DFT results

| Compound | Case | Functional | Remark | Result |
|---|---|---|---|---|
| reaction MoF₆* + H* → MoF₅* + HF* on Mo(110) precovered with 5.3 H per nm² | 1.12 nm² cell | harmonic transition-state theory on rev-vdW-DF2 | this method missed its lab check on clean surfaces' barriers; only an estimate, as no saddle converged; may be too fast, as any rise to the separated fragments isn't counted; further bonds break past the saddle | log10 of the forward rate constant in s⁻¹ (200 °C, per site at unit coverages) 3.4; log10 of the forward rate constant in s⁻¹ (300 °C, per site at unit coverages) 5.1; log10 of the forward rate constant in s⁻¹ (400 °C, per site at unit coverages) 6.3 |
| on Ru(101̄5), the step Ru(CH₃C(CH₂)CHC(CH₂)CH₂)(a) → Ru(a) + CH₃C(CH₂)CHC(CH₂)CH₂(a) | - | harmonic transition-state theory on r²SCAN+rVV10//rev-vdW-DF2 | the same calculation in rev-vdW-DF2 missed its lab check on barriers; an earlier saddle may be higher; no saddle, and the path may rise further | log10 of the forward rate constant in s⁻¹ (200 °C) 6.7; log10 of the forward rate constant in s⁻¹ (300 °C) 7.7; log10 of the forward rate constant in s⁻¹ (400 °C) 8.4; log10 of the backward rate constant in s⁻¹ (300 °C, per site at unit coverages) 5.6 |